{"formula": "Zn₂Y₆Ga₃Si", "sg": "I4mm", "case": "keeping the Mg₂Y₆Ga₃Si lattice", "xc": "r²SCAN", "mean NN distance [Å]": 3.122, "Zn-site bond length averaged over the 14 nearest neighbours [Å]": 3.340}